Computed values

Crystal & Symmetry & Case & Functional & Remark & Ionization potential (IP) [eV] \\
\hline
Sc6PtSe5 & C2/m & (010) surface, 5.7 Å film & DFT (PBEsol) & - & 3.2 \\
GaAlAsSb & R3m & (11-20) surface, 10.4 Å film & r2SCAN+D4 & - & 5.1 \\
rhombohedral Ba$_2$AuP & R-3m & (11-20) slab, 13.9 Å slab & r2SCAN meta-GGA & - & 3.2 \\
rhombohedral In$_2$Ga$_2$N$_3$As & R3m & (11-20) slab, 7.1 Å slab & DFT (PBEsol) & - & 5.0 \\
rhombohedral MgLuAlO$_4$ & R3m & (11-20) slab, 8.4 Å slab & r2SCAN meta-GGA & - & 5.5 \\
orthorhombic RbLiBr$_2$ & Immm & (100) slab, 4.3 Å slab & vdW-DF3-opt2 & - & 6.3 \\
orthorhombic LiSrBi & Pnma & (100) slab, 16.2 Å slab & HSEsol & - & 4.0 \\
monoclinic Ba$_2$ZnSn & P2$_1$/m & (010) slab, 14.4 Å slab & HSE06 hybrid DFT & - & 2.6 \\
Li6NCl3 & P-3m1 & (11-20) surface, 7.2 Å film & r2SCAN+D3(BJ) & - & 3.6 \\
Al4P3As & P3m1 & (11-20) surface, 7.8 Å film & DFT-LDA & - & 5.9 \\
orthorhombic Li$_4$CuNBr$_2$ & Immm & (100) slab, 3.6 Å slab & WC & - & 4.2 \\
monoclinic USb$_2$O$_6$ & C2/m & sheet, 2L & rVV10 & - & 6.2 \\
rhombohedral MgVN$_2$ & R-3m & (11-20) slab, 4.3 Å slab & SCAN+rVV10 & - & 3.9 \\
tetragonal CaCu$_2$GeSe$_4$ & I-42m & (100) slab, 6.1 Å slab & r2SCAN meta-GGA & - & 4.9 \\
InGaSeTe & P3m1 & sheet, 1 layer & r2SCAN+D3(BJ)-ATM & doubtful & 5.5 \\
tetragonal SrTe$_3$ & P-42$_1$m & (100) slab, 7.8 Å slab & HSE06 hybrid DFT & - & 5.7 \\
K2AuAgO4 & Amm2 & (010) surface, 6.4 Å film & HSEsol & - & 5.0 \\
cubic Ca$_2$RuH$_6$ & Fm-3m & (111) slab, 8.2 Å slab & HSE06 hybrid DFT & - & 4.7 \\
trigonal NaLiBe$_2$As$_2$ & P-3m1 & (11-20) slab, 9.5 Å slab & DFT-LDA & - & 4.7 \\
hexagonal BaCdOPo & P6$_3$mc & (11-20) slab, 6.7 Å slab & r2SCAN meta-GGA & - & 4.7 \\
rhombohedral Sr$_2$SeBr$_2$ & R-3m & sheet, 1 layer thick & HSE06+D3 & - & 7.4 \\
orthorhombic MgSi$_2$O$_5$ & Cmcm & (001) slab, 19.2 Å slab & r2SCAN meta-GGA & - & 7.6 \\
triclinic Li$_2$TlMnBr$_6$ & P-1 & (100) slab, 20.8 Å slab & HSEsol & doubtful: the cells may differ in a second way, such as a distortion that only some of them made, so their differences needn't come from the stated change & 6.7 \\
monoclinic Pb$_3$Sn$_2$Se$_2$Te$_3$ & C2/m & (100) slab, 19.1 Å slab & r2SCAN meta-GGA & - & 4.3 \\
PbSnTe2 & R-3m & (11-20) surface, 9.0 Å film & r2SCAN meta-GGA & - & 4.7 \\
monoclinic CsAu$_2$F$_7$ & C2/c & (001) slab, 9.4 Å slab & DFT (PBEsol) & - & 7.7 \\
monoclinic Ge$_5$Si & P2$_1$/m & (010) slab, H-passivated thin film, t = 6.0 Å & SCAN & - & 4.8 \\
orthorhombic In$_2$PAs & Pca2$_1$ & (110) slab, 10.3 Å slab & r2SCAN meta-GGA & - & 4.9 \\
tetragonal BeZnTe$_2$ & I-42d & (110) slab, 6.2 Å slab & WC & - & 5.4 \\
rhombohedral KO$_3$Br & R3m & (11-20) slab, 8.9 Å slab & DFT-LDA & - & 6.8 \\
Sr2TeBr2 & R-3m & sheet, 1 layer & TASK & - & 6.2 \\
α-HoSF & - & (100) slab, 5.6 Å slab & r2SCAN meta-GGA & doubtful: the cell isn't fully relaxed & 5.5 \\